Computed values

Ni5YB2 (space group Immm) by PBEsol -> density of states within about 0.4 eV of the Fermi energy 0.531 states/eV per atom
RuTa2N3 (space group P-62m), (10-10) facet, 17.7 Å film by HSE06 (remark: doubtful: it includes the strain energy of another functional's geometry) -> surface energy γ 3.29 J/m²